{"compound": "hcp Ni(0001) surface", "system": "14.1 Å thick film", "method": "r²SCAN", "density of states within about 0.2 eV of the Fermi energy [states/eV per atom]": 1.581, "spin polarization near the Fermi level [%]": -81.51, "largest single-site spin moment (m_max) [μB]": 0.757}
{"compound": "rhombohedral Al5P3N2(11-20) surface", "space_group": "R3m, #160", "system": "5.4 Å thick film", "method": "HSE06", "IP [eV]": 5.79}
{"compound": "rhombohedral CrTiC2(10-10) surface", "space_group": "R-3m, #166", "system": "4.3 Å thick film", "method": "PBEsol", "remark": "doubtful", "work function Φ [eV]": 4.06}
{"compound": "hexagonal Mo3TaN4", "space_group": "P-6m2, #187", "system": "neutral vacant Mo site (site 2 of 2), vs. pure elements, 32 atoms/cell", "method": "SevenNet-l3i5 (machine-learned potential)", "E_f [eV]": 0.38}
{"compound": "CSi3", "space_group": "Pm", "system": "Al substituting for Si (site 9 of 9), 1 in 18", "method": "LDA", "density of states within about 0.4 eV of the Fermi energy [states/eV per atom]": 0.124}
{"compound": "WZ AlAs(10-10) surface", "system": "6.9 Å thick film", "method": "WC", "calculated E_g^dir [eV]": 1.659, "experimental value": "bulk AlAs (cubic, F-43m): smallest direct gap 2.95 eV"}
{"compound": "monoclinic SnZrSe4", "space_group": "P2/m, #10", "system": "Te substitutional on Se (next to 2 Sn and 1 Zr), 1/16 substitution", "method": "PET-OMat-S (machine-learned potential)", "remark": "doubtful: it includes the strain energy of another functional's geometry", "substitutional energy [eV]": 0.45}
{"compound": "hexagonal AlScN2(11-20) surface", "space_group": "P-6m2, #187", "system": "7.0 Å thick film", "method": "PBE", "remark": "doubtful: it includes the strain energy of another functional's geometry", "surface formation energy [J m-2]": 1.29}
{"compound": "Ge5C", "space_group": "I-4m2", "system": "(100) surface, 3.7 Å film, hydrogen-capped", "method": "PBEsol", "calculated E_g^dir [eV]": 0.529}
{"compound": "monoclinic MoW3S6Se2", "space_group": "Cm, #8", "system": "freestanding sheet, thickness 1 layer", "method": "LDA", "effective mass of electrons [m_0]": 0.50}
{"compound": "monoclinic MoWSe2Te2", "space_group": "Pm, #6", "method": "r2SCAN+rVV10", "remark": "doubtful: the average over energy may be far from the value at the Fermi level itself, and can even change the other way", "density of states within about 0.4 eV of the Fermi energy [states/eV per atom]": 0.250}
{"compound": "SrCl2", "system": "(010)-oriented film, roughly 13 Å in thickness, outermost Cl sites occupied by I", "method": "LAK", "IP [eV]": 6.94}
{"compound": "tetragonal Al2PtCo(110) surface", "space_group": "P4/mmm, #123", "system": "6.4 Å thick film", "method": "SevenNet-0 (machine-learned potential)", "surface formation energy [J m-2]": 1.51}
{"compound": "rhombohedral NaLiSbNbO6", "space_group": "R3, #146", "method": "revTPSS", "remark": "doubtful: it includes the strain energy of another functional's geometry", "excess enthalpy over a mechanical mixture of R3 Li2SbNbO6 and R3 Na2SbNbO6 [meV atom⁻¹]": 20.94}
{"compound": "monoclinic Ge4CoSi11", "space_group": "Cm, #8", "system": "pair in the close arrangement", "method": "SevenNet-l3i5 (machine-learned potential)", "defect pairing energy (negative when pairing is favourable) [eV]": 0.794}
{"compound": "Al3Zn2", "system": "(010)-oriented film, t_film ≈ 14 Å, surface ∥ parent {110}_cubic, outermost Al → Sn", "method": "PBEsol+D3(BJ)", "work function Φ [eV]": 4.01}
{"compound": "orthorhombic SnO", "space_group": "Pnma, #62", "system": "freestanding sheet, 2 ML", "method": "optB88-vdW", "IP [eV]": 5.29, "experimental value": "SnO (P4/nmm): ionisation energy 4.65 eV (film, p-type, measured in air, photoelectron spectroscopy in air)"}
{"compound": "orthorhombic NiPd2Co(110) surface", "space_group": "Pmm2, #25", "system": "4.3 Å thick film", "method": "WC", "work function Φ [eV]": 5.02}
{"compound": "trigonal Ni2Pd", "space_group": "P-3m1, #164", "method": "PBE", "magnetic moment per atom [μB per atom]": 0.56}
{"compound": "triclinic Ga3InAl2As2N4", "space_group": "P1, #1", "method": "PBEsol", "effective mass of electrons [m_0]": 0.12}
{"compound": "GaTi2C MAX phase", "space_group": "P6_3/mmc, #194", "system": "Pb substitutional on Ga, 1/8 substitution", "method": "PBEsol", "density of states within about 0.4 eV of the Fermi energy [states/eV per atom]": 0.358}
{"compound": "rhombohedral Bi(10-11) surface", "space_group": "R-3m, #166", "system": "11.3 Å thick film", "method": "PBE", "remark": "doubtful", "density of states within about 0.2 eV of the Fermi energy [states/eV per atom]": 0.183}
{"compound": "rhombohedral NbSSe", "space_group": "R3m, #160", "system": "freestanding sheet, 2 ML", "method": "PBE+D3(BJ)", "remark": "doubtful", "work function Φ [eV]": 5.64}
{"compound": "NaScHgCd", "space_group": "P4mm", "system": "(110) surface, 9.8 Å film", "method": "PBEsol", "calculated VBM–CBM gap [eV]": 0.00}